At the r²SCAN level, Pd2HfGa (P63/mmc) shows a Ga 4p electron count per atom (filled states) of 2.4 and a normalized first moment of the occupied Ga 4p projected density of states about EF of -3.12 eV. According to r²SCAN, Zr5Fe4Ag (P4/mmm) has a Zr 4d electron count per atom (filled states) of 3.2, a normalized first moment of the occupied Zr 4d projected density of states about EF of -2.06 eV, a Fe 3d electron count per atom (filled states) of 6.9, a normalized first moment of the occupied Fe 3d projected density of states about EF of -1.66 eV, an Ag 4d electron count per atom (filled states) of 9.7 and a normalized first moment of the occupied Ag 4d projected density of states about EF of -5.39 eV. At the r²SCAN level, Sc6Ru5Ge (Immm) shows a Sc 3d electron count per atom (filled states) of 1.8, a normalized first moment of the occupied Sc 3d projected density of states about EF of -2.02 eV, a Ru 4d electron count per atom (filled states) of 7.5, a normalized first moment of the occupied Ru 4d projected density of states about EF of -1.91 eV, a Ge 4s electron count per atom (filled states) of 1.4 and a normalized first moment of the occupied Ge 4s projected density of states about EF of -9.09 eV. At the r²SCAN level, Mn3Al10 (P6_3/mmc) shows a Mn 3d electron count per atom (filled states) of 6.0, a normalized first moment of the occupied Mn 3d projected density of states about EF of -2.18 eV, an Al 3p electron count per atom (filled states) of 2.2 and a normalized first moment of the occupied Al 3p projected density of states about EF of -4.18 eV. According to r²SCAN, Ag2ZrTi2S6 (P-31m) has an Ag 4d electron count per atom (filled states) of 9.8, a normalized first moment of the occupied Ag 4d projected density of states about EF of -4.33 eV, a Zr 4d electron count per atom (filled states) of 2.7, a Ti 3d electron count per atom (filled states) of 2.7, a normalized first moment of the occupied Ti 3d projected density of states about EF of -3.03 eV and a S 3p electron count per atom (filled states) of 4.7. At the r²SCAN level, Ba2RhIrSn4 (Amm2) shows a Ba 5p electron count per atom (filled states) of 6.0, a normalized first moment of the occupied Ba 5p projected density of states about EF of -13.86 eV, a Rh 4d electron count per atom (filled states) of 8.6, a normalized first moment of the occupied Rh 4d projected density of states about EF of -2.21 eV, an Ir 5d electron count per atom (filled states) of 8.3 and a normalized first moment of the occupied Ir 5d projected density of states about EF of -2.38 eV. According to r²SCAN, Ba2YZrO6 (Fm-3m) has an O 2p electron count per atom (filled states) of 5.0 and a normalized first moment of the occupied O 2p projected density of states about EF of -1.39 eV. At the r²SCAN level, Mg3Ir4Si (I4/mmm) shows an Ir 5d electron count per atom (filled states) of 8.4, a normalized first moment of the occupied Ir 5d projected density of states about EF of -2.52 eV, a Si 3p electron count per atom (filled states) of 2.9 and a normalized first moment of the occupied Si 3p projected density of states about EF of -4.81 eV. At the r²SCAN level, AmPt6B2 (P6/mmm) shows a B 2p electron count per atom (filled states) of 2.5 and a normalized first moment of the occupied B 2p projected density of states about EF of -5.49 eV. According to r²SCAN, PbAuAsO4 (P2/c) has a Pb 6s electron count per atom (filled states) of 1.9, an occupied Pb 6s band center relative to the valence band maximum of -6.96 eV, a Pb 6p electron count per atom (filled states) of 0.9, an occupied Pb 6p band center relative to the valence band maximum of -4.91 eV, an Au 5d electron count per atom (filled states) of 9.5 and an occupied Au 5d band center relative to the valence band maximum of -3.32 eV. At the r²SCAN level, Pd5InBi (P4/mmm) shows a Pd 4d electron count per atom (filled states) of 9.4, a normalized first moment of the occupied Pd 4d projected density of states about EF of -2.84 eV, an In 5s electron count per atom (filled states) of 1.2, a normalized first moment of the occupied In 5s projected density of states about EF of -6.15 eV, an In 5p electron count per atom (filled states) of 1.9 and a normalized first moment of the occupied In 5p projected density of states about EF of -3.86 eV. At the r2SCAN+U level, CoPtF6 (R-3) shows a Co 3d electron count per atom (filled states) of 7.1, an occupied Co 3d band center relative to the valence band maximum of -2.19 eV, a Pt 5d electron count per atom (filled states) of 7.4, an occupied Pt 5d band center relative to the valence band maximum of -3.46 eV, a F 2p electron count per atom (filled states) of 5.6 and an occupied F 2p band center relative to the valence band maximum of -4.04 eV.